Compound, System, Theory, Remark, Molecular adsorption energy (negative if bound) [eV]
"W(110), with half a layer of O in threefold hollows (2×1)", "tetrakis(dimethylamido)hafnium adsorbed on a full inhibitor layer of butanethiol (bound by BuSH → C4H9S* + ½ H2; 5.3 per nm²), less one molecule per cell,, 1.70 nm² cell", optB88-vdW//r2SCAN+rVV10, not checked against measurements; the reference layer relaxed to a lower form, -0.84
amorphous Si3N4 with 4.3 NH2 and 4.3 NH per nm², "H2O adsorbed on a full inhibitor layer of 1,2,4-triazole (bound by triazole + NH2* → C2H2N3* + NH3; 3.4 per nm²), 1.16 nm² cell", r2SCAN+rVV10, this method missed its lab check on layers' densities and losses; one patch of a glass that a learned potential made; the slab has a lower form, -0.80
"aminated monoclinic HfO2(001), with 3.8 bridging NH2 and 3.8 bridging OH per nm²", "HfCl4 adsorbed on a full inhibitor layer of butanethiol (bound by BuSH + NH2* → C4H9S* + NH3; 3.8 per nm²), 1.06 nm² cell", r2SCAN+rVV10, not checked against measurements; the slab has a lower form, -0.35
"amorphous Al2O3 with 7.2 OH per nm², carrying the product of O-H* + MoOF4 → O-MoOF3* + HF", "H2 adsorbed, 1.11 nm² cell", ωB97M-V//r2SCAN+rVV10, not checked against measurements; one patch of a glass that a learned potential made; the slab has a lower form, -0.12
O-terminated TiN(111) with 1 ML O on the sites of the next N layer and H on 1/3 of the O atoms, "tetrakis(dimethylamido)hafnium adsorbed on a full inhibitor layer of 3-hexyne (bound by hexyne + H* → C6H11*; 3.1 per nm²), 1.62 nm² cell", rev-vdW-DF2//r2SCAN+rVV10, not checked against measurements, -0.60
amorphous Ta2O5 with 4.7 OH per nm², "H2O adsorbed on a full inhibitor layer of ethanol (bound by EtOH + OH* → C2H5O* + H2O; 4.7 per nm²), 1.27 nm² cell", r2SCAN+rVV10, this method missed its lab check on layers' densities and losses; one patch of a glass that a learned potential made; the slab has a lower form, -0.70
amorphous InGaZnO4 surface bearing 6.9 OH groups per nm², "methoxo(methyl)bis(methylcyclopentadienyl)hafnium adsorbed, 1.16 nm² cell", optB88-vdW//r2SCAN+rVV10, not checked against measurements; one patch of a glass that a learned potential made; the slab has a lower form, -1.74
clean Ru(0001), "H2O adsorbed on a full inhibitor layer of methanesulfonic acid (bound by MeSO3H → CH3SO3* + ½ H2; 5.7 per nm²), 1.57 nm² cell", optB88-vdW//r2SCAN+rVV10, r2SCAN+rVV10 missed its lab check on layers' densities and losses; the reference surface relaxed to a lower form, -0.51